Calculated properties

Formula	Case	Functional	Result
intermediate in the aqueous cleavage of the Ga-P bond of Ga(OH)2(H2O)-PH2 (a cluster model of GaP) by acid hydrolysis with H3O⁺	6 further explicit waters, etchant at 1 mol/L, hydrolysis; at this point: with the bond whole and no new group other than water on the metal	B3LYP-D4/C-PCM	Ga–P_LG distance (LG: leaving group) 2.712 Å
intermediate 2 of the aqueous GaCl2(H2O)-PH2 + HCl reaction (Ga-P bond breaking, cluster model of GaP)	3 further explicit waters, etchant at 1 mol/L, its parts already together, a path on which the metal first binds the new group; at this point: with the bond whole and a new group other than water on the metal	B3LYP-D4/C-PCM	Ga–P_LG distance (LG: leaving group) 2.592 Å
second saddle point along the reaction path for Ga–P bond rupture by HF in water-solvated Ga(OH)2(H2O)-PH2 (cluster model for GaP)	4 further explicit waters, etchant at 1 mol/L, a path on which the metal first binds the new group; at this point: Ga-F forms	B3LYP-D4/C-PCM	Ga–P_LG distance (LG: leaving group) 2.385 Å; modulus of the imaginary frequency ω_i 85 cm^-1; d(Ga–F) of the forming bond 2.625 Å; angle between the incoming and leaving groups at the reaction center 63 °
first transition state (TS1) along the pathway by which HF breaks the Ga–P bond of Ga(OH)2(H2O)-PH2 (a cluster representing GaP) in water	6 further explicit waters, etchant at 1 mol/L, a path on which the metal first binds the new group; at this point: Ga-F forms	B3LYP-D4/C-PCM	Ga–P_LG distance (LG: leaving group) 2.327 Å; modulus of the imaginary frequency ω_i 80 cm^-1; d(Ga–F) of the forming bond 2.456 Å; angle between the incoming and leaving groups at the reaction center 80 °
the third transition state in the aqueous cleavage of the Ga-P bond of Ga(OH)2(H2O)-PH2 (a cluster model of GaP) by HF2⁻	3 further explicit waters, etchant at 1 mol/L, a path on which the metal first binds the new group; at this point: Ga-P breaks	B3LYP-D4/C-PCM	Ga–P_LG distance (LG: leaving group) 3.100 Å; modulus of the imaginary frequency ω_i 43 cm^-1
the first intermediate in the aqueous cleavage of the Ga-P bond of Ga(OH)2(H2O)-PH2 (a cluster model of GaP) by HF	6 further explicit waters, etchant at 1 mol/L, a path on which the metal first binds the new group; at this point: with the bond whole and a new group other than water on the metal	B3LYP-D4/C-PCM	Ga–P_LG distance (LG: leaving group) 2.328 Å; Ga-F bond length (entering group) 1.860 Å; angle θ between the newly formed bond and the bond to the leaving group (LG) 114 °
first transition state for hydrolysis of the Ga-P bond of the GaP cluster model Ga(OH)2(H2O)-PH2 in aqueous solution	3 further explicit waters, in pure water, hydrolysis; at this point: H transfer	B3LYP-D4/C-PCM	Ga–P_LG distance (LG: leaving group) 2.378 Å; modulus of the imaginary frequency ω_i 1148 cm^-1
transition state 2 for aqueous-phase rupture of the Ga–P bond by H₂O with NH3 assistance in a Ga(OH)2(H2O)-PH2 cluster representing GaP	3 further explicit waters, etchant at 1 mol/L, hydrolysis; at this point: Ga-P breaks and H transfer	B3LYP-D4/C-PCM	Ga–P_LG distance (LG: leaving group) 3.003 Å; modulus of the imaginary frequency ω_i 49 cm^-1
fourth transition state in the aqueous oxidation of the Ga-P bond of Ga(OH)2(H2O)-PH2 (a cluster model of GaP) by Br2	3 further explicit waters, etchant at 1 mol/L, multistep oxidation; at this point: Ga-P breaks	B3LYP-D4/C-PCM	Ga–P_LG distance (LG: leaving group) 2.858 Å; modulus of the imaginary frequency ω_i 72 cm^-1
third TS of the aqueous GaCl2(H2O)-PH2 + H3PO4 reaction (Ga-P bond-breaking pathway, cluster model of GaP)	3 further explicit waters, etchant at 1 mol/L, a path on which the metal first binds the new group; at this point: Ga-P breaks	B3LYP-D4/C-PCM	Ga–P_LG distance (LG: leaving group) 3.061 Å; modulus of the imaginary frequency ω_i 77 cm^-1
second transition state (TS2) on the pathway in which OH⁻ attacks Ga(OH)2(H2O)-PH2 (a cluster representing GaP) in water and breaks its Ga–P bond	6 further explicit waters, etchant at 1 mol/L, hydrolysis; at this point: H transfer	B3LYP-D4/C-PCM	Ga–P_LG distance (LG: leaving group) 4.135 Å; modulus of the imaginary frequency ω_i 990 cm^-1
third TS of the aqueous Ga(OH)2(H2O)-PH2 + HBr reaction (Ga-P bond-breaking pathway, cluster model of GaP)	3 further explicit waters, etchant at 1 mol/L, its parts already together, a path on which the metal first binds the new group; at this point: Ga-P breaks	B3LYP-D4/C-PCM	Ga–P_LG distance (LG: leaving group) 3.108 Å; modulus of the imaginary frequency ω_i 60 cm^-1